DFT results

DFT (r2SCAN) run on Cu substituting for Si at the Σ13 (510)[001] symmetric tilt grain boundary in diamond-cubic Si, substituting on the most open Si site, charge 0, one solute atom per 1.51 nm² (remark: not checked against measurements) finished: dopant or impurity segregation energy, bulk Si substitutional site as zero (negative if trapped) = -0.50 eV